(101)-oriented α-cristobalite SiO2 with a single-silanol surface concentration of 4.9 × 10¹⁴ cm⁻², C atom (in a molecule with no bond to the surface; bonded to H, 2 C and Ir; one of 8 alike) of intact adsorbed (1,3-cyclohexadiene)(methylcyclopentadienyl)iridium, surface concentration Γ = 0.61 nm⁻² | PBEsol ΔSCF on r2SCAN+rVV10 geometries (remark: not checked against measurements) | core-level C 1s binding-energy shift (relative to C bonded to H, 2 C and Ir in gaseous Ir(MeCp)(chd), a mean over 8 such atoms): 0.01 eV
bare, unpassivated (001) surface of the monoclinic polymorph of HfO2, C atom (bonded to 3 H and Ga, and to Hf of the surface) of intact adsorbed GaMe3, surface concentration Γ = 0.95 nm⁻² | HSE06 ΔSCF on r2SCAN+rVV10 geometries (remark: not checked against measurements; the surface is metastable, as it has a lower form) | C 1s core-electron binding energy shift (ΔCEBE) from C attached to 3 H and one Ga in gaseous Me3Ga: -0.57 eV
amorphous Al2O3 bearing 7.2 OH groups per square nanometer, C atom (in a molecule with no bond to the surface; bonded to O and Ru; one of 3 alike) of intact adsorbed tricarbonyl(2,3-dimethylbutadiene)ruthenium, surface concentration Γ = 0.90 nm⁻² | r2SCAN ΔSCF on r2SCAN+rVV10 geometries (remark: not checked against measurements; one small patch, and a learned potential made the glass; the surface is metastable, as it has a lower form) | core-level C 1s binding-energy shift (relative to C bonded to O and Ru in gaseous Ru(dmbd)(CO)3): -0.17 eV | initial-state part of the C 1s shift (relative to C bonded to O and Ru in gaseous Ru(dmbd)(CO)3): 0.52 eV | final-state (screening) part of the C 1s shift (relative to C bonded to O and Ru in gaseous Ru(dmbd)(CO)3): -0.69 eV
O(2×2)/Ru(0001) surface with hcp-site O at 1/4 ML coverage, C atom (bonded to 3 C and Ru; one of 3 alike) of intact adsorbed (2,4-dimethylpentadienyl)(ethylcyclopentadienyl)ruthenium, surface concentration Γ = 0.99 nm⁻² | PBEsol ΔSCF on r2SCAN+rVV10 geometries (remark: not checked against measurements) | core-level C 1s binding-energy shift (relative to C bonded to 3 C and Ru in gaseous Ru(EtCp)(dmpd), a mean over 3 such atoms, after adding the adsorbate-free surface's work function): 0.34 eV
4H-SiC(0001), with one OH on each top Si atom, C atom (bonded to H, O and 2 C) of intact adsorbed AlMe2(OiPr), coverage 1.02 per nm² | PBEsol ΔSCF on r2SCAN+rVV10 geometries (remark: not checked against measurements; an idealized termination) | C 1s core-level shift (CLS) referenced to the C atom with H, O and 2 C neighbors in gas-phase Al(CH3)2(OiPr): -0.71 eV
bare TiO2 rutile (110) surface, C atom (in C2H5Zn; bonded to 3 H and C) of the adsorbed product of the step ZnEt2 → ZnEt* + Et*, surface concentration Γ = 0.87 nm⁻² | PBEsol ΔSCF on r2SCAN+rVV10 geometries (remark: not checked against measurements; the product may have lower forms) | C 1s core-level shift (CLS) relative to C bonded to 3 H and C in gas-phase ZnEt2: -0.32 eV